{"compound": "gaseous RhMe(CO)4", "system": "name: tetracarbonyl(methyl)rhodium", "method": "PBE0-D3(BJ)//ωB97X-D3(BJ)", "remark": "not checked against measurements", "IE_v [eV]": 8.77, "adiabatic ionization potential [eV]": 7.84}
{"compound": "gaseous SeH(NH2)", "system": "name: amidohydridoselenium", "method": "CCSD(T)//ωB97X-D3(BJ)", "remark": "not checked against measurements", "IE_v [eV]": 9.35, "adiabatic ionization potential [eV]": 8.46, "electron affinity (adiabatic, anion in loosely held pieces) [eV]": 0.17, "negative-ion vertical detachment energy (ion made up of loosely held fragments) [eV]": 2.53}
{"compound": "gaseous SiBr(NMe2)3", "system": "name: bromotris(dimethylamino)silane", "method": "B2GP-PLYP-D3(BJ)//ωB97X-D3(BJ)", "remark": "not checked against measurements", "IE_v [eV]": 8.30, "adiabatic ionization potential [eV]": 7.49}
{"compound": "gaseous C(OH)", "system": "name: hydroxocarbon", "method": "CCSD(T)//ωB97X-D3(BJ)", "remark": "not checked against measurements", "IE_v [eV]": 8.46, "adiabatic ionization potential [eV]": 7.94}
{"compound": "gaseous Co(EtCp)H", "system": "name: (ethylcyclopentadienyl)hydridocobalt", "method": "B2GP-PLYP-D3(BJ)//ωB97X-D3(BJ)", "remark": "not checked against measurements", "IE_v [eV]": 8.23, "first adiabatic ionization energy (cation relaxes to a rearranged structure) [eV]": 6.92, "EA (vertical) [eV]": 1.22, "adiabatic electron affinity (AEA) [eV]": 1.41, "vertical detachment energy of the anion [eV]": 1.41}
{"compound": "gaseous IrOF2", "system": "name: difluorooxoiridium", "method": "CCSD(T)//ωB97X-D3(BJ)", "remark": "not checked against measurements", "IE_v [eV]": 10.48, "adiabatic ionization potential [eV]": 10.38, "EA (vertical) [eV]": 2.12, "adiabatic electron affinity (AEA) [eV]": 2.94}
{"compound": "gaseous Fe(NO)", "system": "name: nitrosyliron", "method": "ωB97M-V//ωB97X-D3(BJ)", "remark": "not checked against measurements; a ground state's spin is unsure; spin-contaminated", "IE_v [eV]": 7.17, "adiabatic ionization potential [eV]": 7.07, "EA (vertical) [eV]": 1.38, "adiabatic electron affinity (AEA) [eV]": 1.44}
{"compound": "gaseous Zr(SiMe3)Cl3", "system": "name: trichloro(trimethylsilyl)zirconium", "method": "PBE0-D3(BJ)//ωB97X-D3(BJ)", "remark": "not checked against measurements", "IE_v [eV]": 8.34, "adiabatic ionization potential [eV]": 7.71, "EA (vertical) [eV]": 1.08, "adiabatic electron affinity (AEA) [eV]": 1.52, "vertical detachment energy of the anion [eV]": 1.96}
{"compound": "gaseous ZnCl2(py)", "system": "name: dichloro(pyridine)zinc", "method": "ωB97M-V//ωB97X-D3(BJ)", "remark": "not checked against measurements", "IE_v [eV]": 10.41, "adiabatic ionization potential [eV]": 9.56, "EA (vertical) [eV]": 0.54, "adiabatic electron affinity (AEA) [eV]": 1.05, "vertical detachment energy of the anion [eV]": 1.37}
{"compound": "gaseous Mn(OAc)", "system": "name: (acetato)manganese", "method": "PBE0-D3(BJ)//ωB97X-D3(BJ)", "remark": "not checked against measurements", "IE_v [eV]": 7.30, "adiabatic ionization potential [eV]": 7.05, "EA (vertical) [eV]": 0.55, "adiabatic electron affinity (AEA) [eV]": 0.64, "vertical detachment energy of the anion [eV]": 1.02}
{"compound": "gaseous NbF", "system": "name: niobium monofluoride", "method": "r2SCAN-D4//ωB97X-D3(BJ)", "remark": "not checked against measurements; an electronic state is unsure", "IE_v [eV]": 7.52}
{"compound": "gaseous BCl(NEtMe)", "system": "name: chloro(ethylmethylamido)boron", "method": "ωB97M-V//ωB97X-D3(BJ)", "remark": "not checked against measurements", "IE_v [eV]": 7.64, "adiabatic ionization potential [eV]": 6.11, "EA (vertical) [eV]": 0.15, "adiabatic electron affinity (AEA) [eV]": 0.66, "vertical detachment energy of the anion [eV]": 1.24}
{"compound": "gaseous CoCl2", "system": "name: cobalt dichloride", "method": "B2GP-PLYP-D3(BJ)//ωB97X-D3(BJ)", "remark": "not checked against measurements", "IE_v [eV]": 10.70, "adiabatic ionization potential [eV]": 10.62, "EA (vertical) [eV]": 2.67}
{"compound": "gaseous LuOF", "system": "name: fluorooxolutetium", "method": "CCSD(T)//ωB97X-D3(BJ)", "remark": "not checked against measurements", "IE_v [eV]": 9.08, "adiabatic ionization potential [eV]": 8.50, "EA (vertical) [eV]": 1.41, "adiabatic electron affinity (AEA) [eV]": 1.55, "vertical detachment energy of the anion [eV]": 1.55}
{"compound": "gaseous GeMe2F2", "system": "name: difluorodimethylgermane", "method": "CCSD(T)//ωB97X-D3(BJ)", "remark": "not checked against measurements", "IE_v [eV]": 11.48, "adiabatic ionization potential [eV]": 10.63}
{"compound": "gaseous GaMe(PH3)", "system": "name: methyl(phosphine)gallium", "method": "PBE0-D3(BJ)//ωB97X-D3(BJ)", "remark": "not checked against measurements", "IE_v [eV]": 7.25, "adiabatic ionization potential [eV]": 6.80}